## YSn2 in Cmcm, #63
LDA results
N(E) within ~0.2 eV of EF: 0.425 states/eV per atom

## ZrHf2Zn3 in P4/mmm, #123, in the unit cell of ZrTi2Zn3
optB86b-vdW results
N(E) within ~0.2 eV of EF: 0.214 states/eV per atom

## AgRh2CoAl4 in R-3m, #166
LAK results
N(E) within ~0.2 eV of EF: 0.508 states/eV per atom

## Sc4Bi3Se in Cmmm
r2SCAN results
N(E) within ~0.2 eV of EF: 0.363 states/eV per atom

## B11 TiAg in P4/nmm, #129, +1.6% uniaxial strain parallel to [110]
r2SCAN results
N(E) within ~0.2 eV of EF: 0.392 states/eV per atom
total energy per atom referenced to zero strain: 1.007 meV atom⁻¹
σ (uniaxial, tension positive): 1.149 GPa

## HfFeSi in P4/nmm
r2SCAN results
N(E) within ~0.2 eV of EF: 0.516 states/eV per atom
modulus of rigidity (Hill average): 90.66 GPa
Young's modulus (Voigt–Reuss–Hill average): 228.5 GPa
C11: 263.6 GPa
C12: 81.19 GPa
C13: 117.9 GPa

## Ti3Fe2Pd in P4/mmm, #123, +2% equibiaxial strain in (001)
SG4 results
N(E) within ~0.2 eV of EF: 0.827 states/eV per atom
total energy per atom referenced to zero strain: 8.085 meV atom⁻¹
average in-plane stress (σxx + σyy)/2 (tensile > 0): 4.262 GPa

## SnTe in Pm-3m, #221
r2SCAN results
N(E) within ~0.2 eV of EF: 0.657 states/eV per atom
mean Fermi velocity ⟨vF⟩: 7.441 10⁵ m/s

## L12 PdCu3, +1.5% uniaxial strain parallel to [110]
r2SCAN results
remark: doubtful: the k-mesh, or the interpolation on it, may be too coarse
N(E) within ~0.2 eV of EF: 0.357 states/eV per atom
mean Fermi velocity ⟨vF⟩: 7.326 10⁵ m/s

## ordered TiIn0.5Al0.5 in P4/mmm, #123, +1.6% equibiaxial strain in (100)
HSE06 results
N(E) within ~0.2 eV of EF: 0.546 states/eV per atom
mean Fermi velocity ⟨vF⟩: 4.320 10⁵ m/s
total energy per atom referenced to zero strain: 6.029 meV atom⁻¹
average in-plane stress (σxx + σyy)/2 (tensile > 0): 3.316 GPa

## Hf4AuIn3 in I4/mmm, #139
r2SCAN results
N(E) within ~0.2 eV of EF: 0.654 states/eV per atom

## TiIr5 in F-43m, on the lattice of TiCo5
HSE06 results
N(E) within ~0.2 eV of EF: 0.578 states/eV per atom

## FePt2Co in Pmmm, #47
HSE06 results
N(E) within ~0.2 eV of EF: 0.302 states/eV per atom
degree of spin polarisation around EF: -39.93 %
largest on-site spin moment: 3.668 Bohr magnetons

## Cu5SnSi in P4/mmm, #123, -1% uniaxial strain parallel to [110]
MS1 results
N(E) within ~0.2 eV of EF: 0.281 states/eV per atom

## SrCo2SiGe in I4mm, #107, in the unit cell of SrRh2SiGe
r2SCAN results
N(E) within ~0.2 eV of EF: 0.532 states/eV per atom
degree of spin polarisation around EF: 3.79 %
largest on-site spin moment: 0.682 Bohr magnetons

## Co7Pd in P-6m2
PBEsol results
N(E) within ~0.2 eV of EF: 0.829 states/eV per atom
degree of spin polarisation around EF: -63.13 %
largest on-site spin moment: 1.648 Bohr magnetons